First-principles data

(0001) face of wurtzite-structure ZnO after hydroxylation, carrying 5.6 OH bridges per nm², surface Zn atom (bonded to 5 O, and to Cl of the adsorbate; 1.0 Å below the adsorbate-free surface's top heavy atom) beside intact adsorbed BCl3, θ = 0.92 nm⁻²
functional: HSE06 ΔSCF on r²SCAN+rVV10 geometries
remark: its lab check passed, but had no case like this; the slab has an unscreened polarization field; the slab's own field lowers the top's lines by roughly 0.2 eV against the substrate's; at best metastable, as a reacted form is lower; a bond of the surface opens
zinc 2p3/2 core-electron binding energy shift (ΔCEBE) from the same level in the substrate: 0.02 eV